DFT results

Q: What does r²SCAN+rVV10 give for the thallium yttrium selenide TlYSe2 [R-3m]?
A: The average phonon frequency of the Tl atoms is 44 1/cm, the average phonon frequency of the Y atoms is 140 1/cm and the average phonon frequency of the Se atoms is 128 1/cm.

Q: What does r²SCAN+rVV10 give for Pb6LaO7Br [Cmcm]?
A: The average phonon frequency of the Pb atoms is 91 1/cm, the average phonon frequency of the La atoms is 122 1/cm, the average phonon frequency of the O atoms is 349 1/cm and the average phonon frequency of the Br atoms is 66 1/cm.